At the r2SCAN level, In1 Ir3 S6 (R3) shows a computed bandgap of 1.19 eV.
At the PBEsol level, SrZrGeO5 (C2/c) shows a formation enthalpy of -2.81 eV atom⁻¹.
At the r2SCAN level, Co5Se4 (R3m) shows a formation enthalpy of -0.11 eV atom⁻¹.
According to r2SCAN, B2 Ga2 Li2 O7 (Ama2) has a computed minimum vertical gap between the valence and conduction bands of 4.71 eV.
At the r2SCAN level, NaSrRu4Ge4 (F222) shows a net magnetic moment μ of 0.00 μ_B/atom.
According to r2SCAN+U, SrLaMn2O5 (P4/mmm) has a density of 5.74 g/cc, an energy above the lowest-energy combination of other phases of 8 meV atom⁻¹ and an electronic density of states at the Fermi level N(EF) of 0.08 per eV per atom.
According to r2SCAN, F1 Mg1 Nb1 O3 (Pc) has a bulk modulus B of 131 GPa.
According to r2SCAN+U, K2 Na1 Ni3 O6 (C2/m) has a computed bandgap of 0.71 eV.
At the r2SCAN with spin-orbit coupling in second variation level, Bi2 Cd1 Fe1 O6 (R3) shows a r2SCAN m_orb at the site with the largest local moment of 0.013 μ_B.
At the PBE level, baria (Cmcm) shows a volume of 25.0 Å³/atom.
According to r2SCAN+U, AlCrF5 (C2/m) has a volume of 13.2 Å³/atom.
According to r2SCAN+rVV10, Ba1 Cs1 Sb1 (P4/nmm) has a volume of 51.6 Å³/atom.